Crystal, System, Functional, Result
gaseous SiH(OMe)3, -, PBE0-D3(BJ), Si-H distance (centre to ligand) 1.477 Å; shortest Si-O distance (centre to ligand) 1.624 Å; longest Si-O distance (centre to ligand) 1.636 Å; intrinsic atomic orbital charge on the central Si 1.57 e; Bader charge on the central Si 3.15 e
gaseous SiH2(SMe), name: dihydrido(methanethiolato)silicon, ωB97X-D3(BJ), Si-H distance (center to ligand) 1.486 Å; Si-S distance 2.112 Å; H-Si-H angle 111 degrees; smallest H-Si-S angle 106 degrees; largest H-Si-S angle 110 degrees
intermediate in the aqueous oxidation of the Si-H bond of SiH2(SiH3)-H (a cluster model of silicon) by peracetic acid, "3 further explicit waters, etchant at 1 mol/L, multistep oxidation; at this point: adduct", B3LYP-D4/C-PCM, Si-H distance (bond to the leaving group) 1.499 Å; Si-O distance (new bond) 1.983 Å; angle between the new bond and the bond to the leaving group 78 degrees
encounter complex of SiHCl₃ and SiH₂ preceding the gas-phase insertion that yields SiH₃SiCl₃, multiplicity = 1, ωB97X-D3(BJ), Si-H distance (bond that the reaction breaks) 1.46 Å; Si-H Mayer bond order (bond that the reaction breaks) 0.95; Si-Si distance (bond that the reaction forms) 3.45 Å; Si-Si Mayer bond order (bond that the reaction forms) 0.07; Si-H distance (bond that the reaction forms) 3.34 Å; Si-H Mayer bond order (bond that the reaction forms) 0.00